Computed values

| Formula | Symmetry | Case | Functional | Remark | Result |
|---|---|---|---|---|---|
| Al₇Ga₅ | C2/m | - | r²SCAN+D4+SOC | doubtful: it includes the strain energy of another functional's geometry | formation energy per atom 0.08 eV/atom |
| Cu₂MgSc | - | thin (101̄0)-oriented layer, about 11 Å thick (on the ordered crystal's own axes), with Ag for the outermost Cu | HISS+SOC | - | DOS near EF (about ±0.2 eV) 0.484 states/eV per atom |
| Au₈Cu₃ | C2/m | neutral missing Cu atom (next to 12 Au), 33-atom cell | DFT (r2SCAN) | - | DOS near EF (about ±0.4 eV) 0.280 states/eV per atom |
| LaYPd2In4 | Amm2 | (010) surface, 4.6 Å film | DFT-PBEsol | doubtful | DOS near EF (about ±0.2 eV) 0.562 states/eV per atom |
| CdCo₂F₆(101̄1) surface | P3̄1m | 13.2 Å film | DFT-PBEsol | - | VBM depth below vacuum 5.31 eV |
| Mg6SSe5 | C2/m | - | DFT-PBEsol | - | formation energy per atom -1.30 eV/atom |
| W3Se3S2Te | Cm | - | DFT (LDA) | doubtful: it includes the strain energy of another functional's geometry | excess enthalpy over a mechanical mixture of Cm W₃S₅Te and Cm W₃Se₅Te 4.674 meV per atom |
| La₃N₆V₂(101) surface | I4/mmm | 11.4 Å film | hybrid DFT (HSE06) | - | DOS near EF (about ±0.2 eV) 0.148 states/eV per atom |
| YAu2Al3 | P6/mmm | - | r²SCAN+SOC | - | DOS near EF (about ±0.4 eV) 0.254 states/eV per atom |
| Al₃Rh₄Ti | P4/mmm | neutral Ti-on-Al antisite (site 2 of 3), 32-atom cell, from the pure elements | DFT (LDA) | doubtful: it includes the strain energy of another functional's geometry | formation enthalpy 0.83 eV |
| Zr3In2Al | P4/mmm | Zn substituting for Al, 1 in 4 | N12 | doubtful: it includes the strain energy of another functional's geometry | substitution energy 0.48 eV |
| Ba₂S₃Sr | Immm | - | PET-MAD-S 1.6 (machine-learned potential) | - | min. optical phonon freq. at Γ (imag. as negative) 79.94 1/cm |
| Mo₃Te₈V | P6̄m2 | - | r²SCAN+rVV10 | - | largest on-site spin moment 1.234 μ_B |
| GaIn₃S₄ | P2/m | As substituting for S (site 1 of 4), 1 in 16 | DFT (r2SCAN) | - | cell parameter a 4.637 Å; unit-cell parameter b 3.907 Å; lattice constant c 20.95 Å; average bond length at the dopant site (3 nearest neighbors) 2.655 Å; relative variation of the volume per atom -1.342 % |
| Al₂InN₃ | Imm2 | - | DFT-PBEsol | - | computed band-gap energy 1.73 eV |
| AlLi₂Se₄Tl | I4̄ | - | r²SCAN0 | - | computed largest gap near EF 3.348 eV; computed E_gap (HOMO-LUMO) 3.348 eV |
| AgIr₂Mg₃(110) surface | P4/mmm | 9.0 Å film | DFT (r2SCAN) | - | γ_surf 1.57 J/m2 |
| S₃SnSr(112̄0) surface | R3̄ | 6.8 Å film | DFT (r2SCAN) | - | VBM depth below vacuum 6.01 eV |
| Sn6GeSi9 | Cm | Pb substituting for Si (site 8 of 9), 1 in 27 | DFT-PBEsol | - | substitution energy 0.41 eV |
| GeHfO₄ | C2/c | P substituting for O, 1 in 16 | DFT (r2SCAN) | - | cell parameter a 6.898 Å; unit-cell parameter b 10.64 Å; lattice constant c 4.873 Å; mean distance between the dopant and the closest atom 2.194 Å; relative variation of the volume per atom 5.602 % |
| Mo₃N₂W | P4̄m2 | neutral missing N atom (next to 2 Mo and 4 W), 24-atom cell | DFT (r2SCAN) | - | mean outward displacement of first-shell atoms from the defect site -0.092 Å; maximum host-atom displacement 0.175 Å |
| P₃Rb₂ | Fmmm | neutral missing Rb atom (10-fold site), 30-atom cell | hybrid DFT (HSE06) | doubtful: the moment doesn't fit the electron count, so bands are partly filled on this k-mesh | computed largest gap near EF 0.998 eV; computed E_gap (HOMO-LUMO) 0.000 eV; net spin magnetisation per cell 0.764 μ_B; largest on-site spin moment 0.087 μ_B |
| CdHg₂Te₆Zn₃ | Pm | neutral Cd-on-Hg antisite (site 1 of 2), 24-atom cell | DFT (r2SCAN) | - | mean outward displacement of first-shell atoms from the defect site -0.007 Å; maximum host-atom displacement 0.010 Å |
| YZrBi | I4/mmm | Sn substituting for Bi, 1 in 10 | DFT (r2SCAN) | - | DOS near EF (about ±0.4 eV) 0.944 states/eV per atom |
| CdS₃Zn₂ | R3m | neutral missing Zn atom (site 1 of 2), 24-atom cell, from the pure elements | DFT (r2SCAN) | - | formation enthalpy 4.52 eV |
| Al₄As₄GaInP₂ | C2/m | - | DFT-PBEsol | - | DOS near EF (about ±0.4 eV) 0.380 states/eV per atom; excess enthalpy over a mechanical mixture of Immm GaAl₂PAs₂ and Immm InAl₂PAs₂ -0.620 meV per atom |
| FeNi4 | C2/m | (100) surface, 3.6 Å film | DFT-PBEsol | - | magnetization M 1.11 μ_B/atom |
| chalcopyrite AgInS2 | I-42d | As substituting for In, 1 in 10 | hybrid DFT (HSE06) | - | substitution energy 2.67 eV |
| AgAs₂Sc | P4/nmm | - | DFT-PBEsol | - | formation energy per atom -0.67 eV/atom |
| Co₂NiPt(100) surface | I4/mmm | 7.2 Å film | DFT (r2SCAN) | - | magnetization M 1.34 μ_B/atom |
| RhRuTiZn | - | thin (110)-oriented layer, about 9 Å thick, with Ag for the outermost Rh | HISS+SOC | - | DOS near EF (about ±0.2 eV) 0.488 states/eV per atom |
| PtSe₆Sn₂ | R3̄ | free-standing 2D crystal, 2 layers | rev-vdW-DF2 | - | VBM depth below vacuum 6.15 eV |